[DFT (r2SCAN)] Co diffusion along the Σ7 (0001) twist grain boundary in hcp Ru (remark: this method missed its lab check): relative stability of substitutional Co (energy above the lowest-energy Co state there) = 0.00 eV, energy of substitutional Co paired with an Ru-site vacancy, relative to the lowest-energy Co state there = 1.85 eV